Simulation summary

compound	system	theory	remark	bond distance R(Cl–W) [Å]	Cl(adsorbate)-Rh(surface) bond distance [Å]	height h above the top non-H atom of the adsorbate-free slab [Å]
bare Rh(111)	Cl atom (in Cl2OW; bonded to W, and to Rh of the surface) of reacted WOCl4 (split into Cl2OW (on Rh) and 2 × Cl (on Rh)), coverage 1.01 per nm²	r2SCAN+rVV10	other products may be lower	2.35	2.49	2.6